Calculated properties

DFT-PBE gives a neutral Cs vacancy in CsBr [I4/mmm] (under -1.5% of biaxial strain in the (001) plane, 32-atom cell) a net spin moment of the cell of 0.976 μB and a largest spin moment on one atom of 0.121 μB.